- Ti(NH)Br on the N/Ti-terminated (100) surface of TiN: r2SCAN+rVV10//rev-vdW-DF2 (remark: the same calculation in rev-vdW-DF2 missed its lab check) formation energy referenced to solid Ti and gas-phase HBr, NH3 and H2 -2.84 eV